First-principles data

Within PBEsol, antisite disorder in RhSi [P213] (long-range order parameter 0.75, where 1 is ordered and 0 random) (remark: the lattice partly rebuilt itself on relaxing; not fully relaxed) is found to have a minimum interatomic distance r<sub>min</sub> for Rh-Rh pairs of 2.57 Å, a smallest separation between any rhodium atom and its nearest silicon neighbour of 2.23 Å and a minimum interatomic distance r<sub>min</sub> for Si-Si pairs of 2.37 Å.